At the PET-OMAD-S (machine-learned potential) level, cubic WO<sub>3</sub> (space group Pm-3m) (uniaxial strain ε = -1% along [110]) shows a lowest q = 0 optical phonon frequency ν<sub>opt</sub> (minus sign if imaginary) of -199.5 cm-1.